DFT results

Ga-substituted wurtzite Al0.67Sc0.33N (16.7% cation-site substitution), (0001) film, -3% biaxial strain, one Al24Sc16Ga8N48 SQS, single-domain
functional: r2SCAN+rVV10
remark: not checked against measurements
e33: 1.31 C m⁻²
e31: -0.76 C m⁻²
e15: -0.48 C m⁻²
effective piezoelectric stress coefficient e31,f of a clamped film: -1.37 C m⁻²

Hf0.5Zr0.5O2:Ba (Pca2₁, 3.12% cation-site substitution, 1.56% of O sites vacant for charge balance), (111) film, 0% biaxial strain, Zr16Hf15BaO63 SQS cell, single domain, axis 1 = long axis, axis 3 ∥ P (fluorite reference)
functional: r²SCAN
remark: not checked against measurements
e33: -1.37 C m⁻²
e31: -1.85 C m⁻²
e32: -1.79 C m⁻²
e15: -0.31 C m⁻²
e24: 0.59 C m⁻²